First-principles data

Crystal  Space group  Case  Functional  Vacancy-induced Δμ_tot [μ_B]
HfSnO₄  P2/c  neutral hafnium vacancy defect (v_Hf)  DFT (r2SCAN)  0.00